Formula & Symmetry & Case & Theory & Result \\
\hline
carbon & No. 227 & S_C–S_C center & HSE06 & binding energy (positive if they attract) (Fermi level at mid-gap) 0.21 eV; binding energy (positive if they attract) (Fermi level at the conduction band's bottom) 3.12 eV; binding energy (positive if they attract) (between neutral defects) 1.64 eV \\
potassium gadolinium tungstate & No. 15 & (11-1) surface, O-terminated, with K beneath & r2SCAN & calculated gap at face 3.42 eV \\